When a C atom (in C3H7Cl2Si; bonded to 2 H, C and Si) of reacted Si(nPr)Cl3 (split into C3H7Cl2Si (on O) and Cl (with no bond to the surface)) on a-Al$_2$O$_3$ functionalized with OH at 7.2 groups/nm² (adsorbate coverage of 0.90 per nm²) is calculated with PBEsol ΔSCF on r2SCAN+rVV10 geometries (remark: not checked against measurements; one small patch, and a learned potential made the glass; the surface is metastable, as it has a lower form; other products may be lower), the core-level C 1s binding-energy shift (relative to C bonded to 2 H, C and Si in gaseous Si(nPr)Cl3) is -1.02 eV.
We ran RPBE//rev-vdW-DF2 on the reaction SiHF* → SiH* + F* on Ni/Si-terminated NiSi(111) (remark: the surface itself rearranges) and found that its activation energy (E$_a$) relative to the adsorbed reactant state is 0.54 eV.
We ran HSE06-D3(BJ)//r2SCAN+rVV10 on the etch step (*Si)SiF3 + HF(g) + HF(g) → *SiH + HF(g) + SiF4(g) (HF breaking the last Si-Si back bond, with a second HF as the proton's relay; once the site has reacted with 2 HF) on Si(110), with one H on each top Si atom (1.25 nm² cell) (remark: its k-points omit Γ, so the gap may be too wide; may include the relief of strain in an etched pit) and found that its calculated thin-slab E$_{gap}$ incl. surface states after reaction and desorption of any volatile product is 2.55 eV, its E$_{HOMO}$ − E$_{vac}$ of the slab (after the step, any gaseous product desorbed) is -5.59 eV and its lowest unoccupied eigenvalue of the reacted slab, referenced to the vacuum level, with no gas-phase products present is -3.03 eV.
We ran LAK + Boltzmann transport with a constant mean free path on tetragonal CuZr$_2$ (structure optimized with r2SCAN) (remark: the same calculation in r2SCAN missed its lab check; the lattice has imaginary phonons at 295 K in one or more functionals; the mean Hall coefficient's sign depends on the scattering that is assumed) and found that its weak-field ordinary Hall coefficient at 295 K with the magnetic field along the a axis is -2.77 ×10⁻¹⁰ m³/C, its ordinary weak-field Hall coefficient at 295 K with the field along the c axis (negative for electron-like carriers) is -2.43 ×10⁻¹⁰ m³/C and its ordinary Hall coefficient R$_0$ in the weak-field limit at 295 K, averaged over directions (negative for electron-like carriers) is -2.66 ×10⁻¹⁰ m³/C.
We ran LDA on r2SCAN geometries on slip on (001) with slip vector [010] in rhodium silicide (RhSi) [P2$_1$3] (cut between adjacent atomic planes with a spacing of 1.43 Å) (remark: not checked against measurements) and found that its unstable stacking energy, atoms relaxed only perpendicular to the fault plane is 1159 mJ/m².
When the reaction Mo(MeCp)(CO)2(NO) → Mo(MeCp)(CO)(NO)* + CO (Mo(MeCp)(CO)2(NO) = dicarbonyl(methylcyclopentadienyl)(nitrosyl)molybdenum) at a full inhibitor layer of acetic acid (bound by AcOH + NH2* → C2H3O2* + NH3; 4.3 per nm²) on amorphous Si3N4 with 4.3 NH2 and 4.3 NH per nm² (1.16 nm² cell) is calculated with r2SCAN+rVV10 (remark: an unconfirmed saddle; one patch of a glass that a learned potential made; the slab has a lower form), the Bader partial charge on the reacting N atom in the transition-state structure is -1.89 e, the Bader partial charge on the reacting Mo atom in the transition-state structure is 1.61 e and the Bader partial charge on the reacting C atom in the transition-state structure is 1.04 e.
When a Mo atom (bonded to 2 O and 2 Cl, and to 2 Cu of the surface) of intact adsorbed MoO2Cl2 on pristine Cu(111) (adsorbate coverage of 1.14 per nm²) is calculated with PBEsol ΔSCF on r2SCAN+rVV10 geometries (remark: its lab check passed, but had no case like this; partly dissociated, with a bond stretched by over 18%; its calibration, in a metal, may not carry over; at best metastable, as a reacted form is lower; less sure for a transition metal in a compound), the Mo 3d5/2 binding energy (referenced to the Fermi level, calibrated to one measured line) is 229.38 eV.
When Ga vacancy near the interface of coherently strained Al$_{0.5}$Ga$_{0.5}$N on GaN(0001) (d = 6.0 Å into Al$_{0.5}$Ga$_{0.5}$N from interface 2, (000$\bar{1}$) N-face of GaN abutting Al$_{0.5}$Ga$_{0.5}$N, NN: 4 N) is calculated with r2SCAN (remark: one site in one model; the same calculation in HSE06 missed its lab check), the thermodynamic charge transition level ε(0/-1) referenced to the GaN valence band maximum is 0.71 eV and the thermodynamic charge transition level ε(-1/-2) referenced to the GaN valence band maximum is 1.13 eV.
When a pair of neutral Ne and K atoms in vacuum (lowest electronic state found, head-on collision, vs. center-of-mass energy) is calculated with scalar-relativistic r2SCAN (remark: not checked against measurements), the distance of closest approach r$_0$ at E = 1000 eV is 0.3841 Å and the distance of closest approach r$_0$ at E = 3000 eV is 0.2339 Å.
We ran transition-state theory on r2SCAN-D4//PBE0-D3(BJ) on the gas-phase reaction SiHMe(OEt)2 + NH3 → SiH(NH2)(OEt)2 + CH4 (remark: not checked against measurements; the barrier from the reactants' complex may be much higher) and found that its log10(k$_{obs}$/s⁻¹) under pseudo-first-order conditions, 100 Pa co-reactant, 200 °C is -18.7, its log10(k$_{obs}$/s⁻¹) under pseudo-first-order conditions, 100 Pa co-reactant, 300 °C is -15.2 and its log10(k$_{obs}$/s⁻¹) under pseudo-first-order conditions, 100 Pa co-reactant, 400 °C is -12.7.
We ran harmonic transition-state theory on optB88-vdW//rev-vdW-DF2 on cleavage of hydrogen from surface-bound AlH$_3$, with AlH$_2$ and H both staying adsorbed, on θ-CuAl$_2$(001) terminated by aluminum (remark: the same calculation in rev-vdW-DF2 missed its lab check on barriers; the saddle is mainly another motion than the bond's breaking) and found that its log10 of the rate constant of the forward reaction in s⁻¹ at 200 °C is 8.8, its log10 of the rate constant of the forward reaction in s⁻¹ at 300 °C is 9.6, its log10 of the rate constant of the forward reaction in s⁻¹ at 400 °C is 10.2, its log10 of the site-normalized backward rate constant in s⁻¹ at unit coverages, 300 °C is 10.3 and its log10 γ at 300 °C, γ = reaction probability per gas-surface collision is 0.0.
When a rearranged form of hydroxylated hexagonal La2O3(0001), with OH, after replacing 0.8 OH per nm² by Br (1.20 nm² cell) is calculated with r2SCAN+rVV10, the change in the vacuum level from the unmodified surface, with potentials aligned deep in the slab is 0.39 eV.
When the initial uptake of tricarbonyl(trimethylenemethane)ruthenium after the inhibitor (dimethylamino)trimethylsilane (100 Pa; a full layer wherever it stays) on clean Ru(0001) versus hydroxylated monoclinic ZrO$_2$($\bar{1}$11) with bridging OH at 4.5 per nm² (p$_{precursor}$ = 10 Pa) is calculated with transition-state theory on optB88-vdW//r2SCAN+rVV10 (no better than guessing on published processes) (remark: r2SCAN+rVV10 missed its lab check on sticking probabilities; first steps on ideal surfaces, not a film's selectivity; this approach missed its lab check on selectivity; uptake on Ru(0001) is rough), the log10 of the uptake selectivity for Ru(0001) over ZrO$_2$ (ratio of rates) at 150 °C is 33.0.
We ran r2SCAN on the Al-O pair (Al$_{\mathrm{Zn}}$–O$_{\mathrm{i}}$) in IGZO (InGaZnO$_4$) [P2/m] (Ga and Zn ordered in rows, charge +1, on the O site with 2 Ga at 1.89 to 1.90 Å and 2 Zn at 1.99 to 2.34 Å, atom: Al with 5 O at 1.81 to 1.91 Å, part of the defect) and found that its ground-state Bader charge of Al is 2.51 e.
We ran LDA on polar orthorhombic (Pca21) Hf0.5Zr0.5O2 with Mg on 3.12% of the cation sites and compensating vacancies on 1.56% of the O sites ((001) film at -2% biaxial strain, one quasi-random Zr16Hf15MgO63 cell, uniform polarization reversal with the polar and spacer layers swapping roles) (remark: the same calculation in r2SCAN+rVV10 missed its lab check; real films switch at far lower fields) and found that its E$_c$,int from the path's maximum slope, forward direction is 10.2 MV/cm and its intrinsic coercive field for backward switching, from the steepest slope of the energy path is 9.1 MV/cm.
We ran ωB97M-V//PBE0-D3(BJ) on the gas-phase reaction Cu(dmap)2 + H2O → Cu(OH)(dmap) + Hdmap (dmap: 1-dimethylamino-2-propoxo) (remark: not checked against measurements) and found that its enthalpy of reaction at 298 K is 90.9 kJ/mol, its reaction free energy at 298 K and 1 bar is 70 kJ/mol, its reaction free energy at 500 K and 1 bar is 56 kJ/mol and its reaction free energy at 700 K and 1 bar is 41 kJ/mol.